Simulation summary

| formula | system | functional | remark | E − E(H on surface) [eV] |
|---|---|---|---|---|
| interstitially dissolved subsurface H in TiN(100) | 1.4 H atoms/nm², lowest-energy site 2.15–4.3 Å below the surface | BEEF-vdW on rescaled rev-vdW-DF2 geometries | the same calculation in rev-vdW-DF2 missed its lab check on pure metals; reference state: run without spin, though it may be magnetic | 2.10 |